Simulation summary

CoPtNi$_2$Si$_5$ (cobalt platinum nickel silicide) (P3m1); r2SCAN meta-GGA; a 3.732 Å; cell length c 9.921 Å
BaSrAgSb (barium strontium silver antimonide) (F$\bar{4}$3m), germanium substituting for antimony (Ge$_\text{Sb}$), 1 in 8; r2SCAN meta-GGA; a 8.105 Å; average bond length at the dopant site (8 nearest neighbors) 3.442 Å; lattice volume change on a per-atom basis -1.310 %